DFT results

Task: estimate the PBEsol result for the neutral point defect v_Au in tetragonal AuNiV2 (No. 123) (calculated in a cell of 32 atoms).
Answer: density of states within about 0.4 eV of the Fermi energy 1.070 states/eV per atom

Task: estimate the HSE06 result for Zn substituting for Si (site 5 of 5) in CoPtNi2Si5 (P3m1) (1 in 20).
Answer: density of states within about 0.4 eV of the Fermi energy 0.290 states/eV per atom

Q: What does PBEsol give for the neutral point defect H_i in tetragonal GeScZn2 (No. 123) (calculated in a cell of 32 atoms)?
A: The density of states within about 0.4 eV of the Fermi energy is 0.295 states/eV per atom.

Q: What does SG4 give for rhombohedral Ir7La3Rh2 (No. 166)?
A: The density of states within about 0.4 eV of the Fermi energy is 0.919 states/eV per atom.